Compound, Space group, System, Theory, Remark, Result
hydroxylated monoclinic ZrO₂(1̄11) surface bearing 4.5 bridging OH/nm², -, "etch step *Zr + *OH + HBr(g) → *Zr-Br + H2O(g) (HBr turning OH into H2O), 1.33 nm² cell", HSE06-D3(BJ)//r2SCAN+rVV10, not checked against measurements, "overall reaction energy, separated reactants to separated products -0.97 eV"
clean Mo(110) surface, -, "reaction C6H5* + H2 → C6H6 + H* at a full inhibitor layer of benzenethiol (bound by PhSH → C6H5* + S* + ½ H2; 2.0 per nm²), 1.54 nm² cell", optB88-vdW//r2SCAN+rVV10, r2SCAN+rVV10 missed its lab check on layers' densities and losses, "reaction energy to the adsorbed products, relative to the separated reactants -1.70 eV; overall reaction energy, separated reactants to separated products 0.33 eV; energy of desorption of the volatile product 2.03 eV"
amorphous In-Ga-Zn oxide (In:Ga:Zn = 1:1:4), -, "O atom (bonded to 2 In, 1 Ga and 1 Zn at 1.91 to 2.20 Å), defect-free, quenched sample 3", r²SCAN, such values missed their lab check; a learned potential made the glass, ¹⁷O quadrupolar coupling constant C_Q 1.67 MHz; quadrupolar asymmetry parameter ηQ 0.39
the I2 stacking fault on (0001) in a random wurtzite Zn0.667Mg0.333O alloy, -, without segregation, r²SCAN, this method missed its lab check, planar fault energy 114 mJ/m²
CH₃NH* dissociation into CH₃* and NH* on the Ni/Si-terminated NiSi(111) surface, -, -, RPBE//rev-vdW-DF2, -, forward activation barrier from the adsorbed reactant 2.12 eV
BH2N(C(CH3)(NCH3))(CH3) adsorbed on Ru(10-11), -, -, rev-vdW-DF2, -, length of the longest N-C bond within the adsorbed species 1.48 Å; d(C–C) in the adsorbate 1.51 Å
gas-phase dissociative electron attachment e⁻ + MoCpMe(CO) → MoCp(CO)⁻ + CH3, -, -, r2SCAN-D4//ωB97X-D3(BJ), not checked against measurements; a ground state's spin is unsure, thermodynamic threshold energy at 0 K 1.47 eV
ScGe, Cmcm, axes c < a < b, r2SCAN + Boltzmann transport with electron-phonon scattering, this method missed its lab check on Hall coefficients for a constant mean free path; so anisotropic that a polycrystal's value can lie far from the mean, "ordinary Hall coefficient for B ∥ a and ωcτ ≪ 1 at 295 K (RH < 0 for electrons) -0.525 ×10⁻¹⁰ m³/C; ordinary low-field Hall coefficient RH for B ∥ b at 295 K (negative for electrons) 4.67 ×10⁻¹⁰ m³/C; ordinary weak-field Hall coefficient at 295 K with the field along the c axis (negative for electron-like carriers) 10.7 ×10⁻¹⁰ m³/C; ordinary Hall coefficient R0 in the weak-field limit at 295 K, averaged over directions (negative for electron-like carriers) 4.96 ×10⁻¹⁰ m³/C; phonon-limited Hall mobility at 295 K from direction-averaged transport coefficients 23 cm² V⁻¹ s⁻¹"
Si(100)-(2×1):H (one H on each dimer atom) after adsorbing 5.1 HF per nm², -, 1.18 nm² cell, r2SCAN+rVV10, "a rebuilt layer, which a real surface needn't reach", "mean Bader charge before the modification, lifted surface Si bonded to 2 H of the added atoms 0.68 e; average length of the intact Si–Si back bonds before surface modification, for a lifted surface Si that binds 2 added H 2.408 Å; final (post-modification) average length of the surviving Si–Si back bonds of a lifted surface Si that has gained 2 H from the added atoms 2.344 Å"
"polar orthorhombic (Pca21) Hf0.5Zr0.5O2 with La on 12.5% of the cation sites, Ti on 6.25% of the cation sites and compensating vacancies on 3.12% of the O sites", -, "stress-free, one quasi-random Hf13Zr13La4Ti2O62 cell, lowest unconstrained path found for polarization reversal in 32 formula units", r²SCAN, not checked against measurements, switching barrier Eb 38.9 meV per formula unit
amorphous InGaZnO4, -, hydroxyl's O at interstitial H (charge +1), r2SCAN with half a core hole, such values missed their lab check; a learned potential made the glass; some sites aren't minima in HSE06; some sites include a lasting rearrangement of the glass, "shift of the onset of the O K-edge absorption (relative to the same atom without the defect, mean over the 8 sites where it's bonded to 1 In, 1 Ga and 1 Zn) 2.07 eV; site-averaged O K-edge onset shift ΔE_onset for O bonded to 1 In and 1 Zn (4 sites, relative to the same atom in the defect-free cell) 1.41 eV; site-averaged O K-edge onset shift ΔE_onset for O bonded to 1 In and 2 Zn (11 sites, relative to the same atom in the defect-free cell) 2.11 eV; change in centroid energy of an atom's O K-edge absorption on introducing the defect, average of 61 sites 1.32 eV; change in centroid energy of an atom's O K-edge absorption on introducing the defect, lowest of 61 sites 0.74 eV; defect-induced shift of the O K-edge XAS centroid for the same atom (highest of 61 sites) 1.89 eV"
the sublimation In2I6(s) → In2I6(g), -, "molecular crystal, space group P21/c, 2 formula units per primitive cell, hypothetical packing copied from the Ga analogue", PBE0-D4//rev-vdW-DF2, "the same calculation in rev-vdW-DF2 missed its lab check on differences between like compounds; the real compound may be bridged, and far less volatile", energy of sublimation in the static-lattice approximation 157.4 kJ mol⁻¹; ΔH_sub(298 K) 152.4 kJ mol⁻¹; static sublimation energy (D4 dispersion term only) 164.2 kJ mol⁻¹
"3-atom Cu cluster on bare Si0.5Ge0.5(100), with buckled dimers (p(2×2))", -, lowest flat-lying form, r2SCAN+rVV10, -, "smallest Cu-Cu separation within the cluster 2.37 Å; shortest interatomic distance to Si in the surface 2.28 Å; Σq_Bader over the cluster atoms 0.14 e; Hirshfeld-partitioned net spin moment on the supported cluster 0.0 Bohr magnetons; E_adh, frozen free-cluster reference (positive = bound) 6.58 eV"
ordered Hf₀.₅Zr₀.₅O₂, Pc, "pair made of a vacant O site and Zr-site Al, polar orthorhombic phase, Hf and Zr in alternate (001) planes, charge +2, spin 1/2, on the O site with 2 Hf and 2 Zr at a mean 2.19 Å, about C1 symmetry, nucleus: O with 1 Al at 1.98 Å, 1 Zr at 2.04 Å and 1 Hf at 2.14 Å, 2.41 Å from the atom with the most spin", PBEsol on HSE06 geometries, -, ¹⁷O isotropic hyperfine coupling constant -24.0 MHz; uniaxial hyperfine constant b of the oxygen-17 nucleus (A∥ = a + 2b) -32.5 MHz; ¹⁷O NQCC -2.61 MHz; net unpaired spin inside the atomic Voronoi polyhedron 0.208 electrons
gas-phase reaction CHCl3 → CHCl2 + Cl, -, -, PBE0-D3(BJ), -, bond strength as the dissociation enthalpy at T = 298 K 300.5 kJ mol⁻¹; reaction entropy at a temperature of 298 K and a pressure of 1 bar 146 J/(mol K)
a-Ta₂O₅ (4.7 OH/nm²), -, "reaction O-H* + hexyne → O-(hexyne·H)* (hexyne = 3-hexyne), 1.27 nm² cell", HSE06-D3(BJ)//r2SCAN+rVV10, r2SCAN+rVV10 missed its lab check on barriers; a lower path may exist; one patch of a glass that a learned potential made; the saddle may be that of another motion; the slab has a lower form, "ETS − EIS, with the adsorbed state as initial state (IS) 1.66 eV; apparent activation energy relative to the separated reactants 0.54 eV"
[HfF₃(OH)(H₂O)₂](aq) + HF(aq) = [HfF₄(H₂O)₂](aq) + H₂O, -, -, ωB97M-V/C-PCM//B3LYP-D4 with no outer waters, "not checked against measurements, and ωB97M-V/SMD's mean absolute error on binding constants is 8.1 log units", log10(Keq) at T = 25 °C 9.6
clean TiN(100) surface, -, "reaction Ru(dmbd)(CO)3 → Ru(CO)3* + dmbd* (Ru(dmbd)(CO)3 = tricarbonyl(2,3-dimethylbutadiene)ruthenium) at a full inhibitor layer of ethanol (bound by EtOH → C2H5O* + ½ H2; 6.7 per nm²), 1.78 nm² cell", rev-vdW-DF2//r2SCAN+rVV10, "not checked against measurements; from a constrained structure, not a true saddle", "apparent activation energy relative to the separated reactants 4.39 eV; ETS − EIS, with the adsorbed state as initial state (IS) 4.77 eV; shift of the transition-state energy by the inhibitor, inhibited less uninhibited surface, each at its best site 4.88 eV"
SrSnP, P4/nmm, r2SCAN structure, HSE06 + Boltzmann transport with a constant mean free path, "the same calculation in r2SCAN missed its lab check; without dispersion, so weakly bound layers or chains may lie too far apart; so anisotropic that a polycrystal's value can lie far from the mean", effective carrier density derived from the magnitude of the averaged Hall coefficient at 295 K 2.41 ×10²² cm⁻³; Hall mobility μH at 295 K per nanometer of mean free path 0.980 cm² V⁻¹ s⁻¹
H at an interstitial site in amorphous Ga-Zn oxide (Ga:Zn = 1:2 at. ratio), -, 156-atom sample no. 1, DD-PBE0, "a learned potential made the glass; the activation energy is too high, to judge by measurements", "activation energy for long-range migration out of the deepest trap site, charge +1 1.27 eV"
amorphous In-Zn oxide (In:Zn = 1:3), -, "O atom (bonded to 1 In and 3 Zn; 3.78 Å from the defect) at an O vacancy (charge 0; the missing O was bonded to 3 In and 1 Zn; nearest metals In at 2.0 Å, In at 2.0 Å, In at 2.7 Å, Zn at 2.7 Å and Zn at 2.9 Å)", HSE06 on r2SCAN geometries, such values missed their lab check; a learned potential made the glass; it may ionize in a larger cell, ¹⁷O quadrupolar coupling constant C_Q 2.97 MHz
dipolar dissociation (DD) channel e⁻ + InF(NH₂)₂ → F⁻ + [In(NH₂)₂]⁺ + e⁻ (gas phase), -, -, ωB97M-V//ωB97X-D3(BJ), not checked against measurements, thermodynamic threshold energy at 0 K 8.22 eV
gas-phase dissociative electron attachment e⁻ + AlMe2(dmae) → AlMe(dmae) + CH3⁻, -, dmae: 2-dimethylaminoethoxo, r2SCAN-D4//ωB97X-D3(BJ), not checked against measurements, thermodynamic threshold energy at 0 K 3.54 eV
"short-circuited Pt/PbTiO₃/Pt heterostructure (tetragonal P4mm film, all layers (001)-oriented)", -, "17 cation planes thick, ending in TiO2, fcc Pt strained to fit the film, abrupt single-domain model, with Zr in place of all the outermost cations at its top interface", LDA on r2SCAN+rVV10 geometries, "not checked against measurements; a band edge is near the Fermi level in r2SCAN+rVV10, so carriers may spill into the film; such voltages were far off in lab checks, mostly with the wrong sign", "built-in voltage Vbi (top minus bottom electron barrier, D = 0) 0.34 V"